Calculated properties

r²SCAN run on amorphous InGaZnO4 (cooled at 270 K/ps), O atom (bonded to 1 In, 2 Ga and 1 Zn; 3.81 Å from the defect) at an O vacancy (charge +2; the missing O was bonded to 1 In and 2 Ga; nearest metals Ga at 2.1 Å, In at 2.2 Å, Ga at 2.4 Å, Zn at 3.0 Å and Ga at 3.0 Å) (remark: such values missed their lab check; a learned potential made the glass; includes a lasting rearrangement of the glass) finished: ¹⁷O quadrupolar coupling constant C_Q = -1.93 MHz, asymmetry ηQ of the quadrupole coupling tensor = 0.41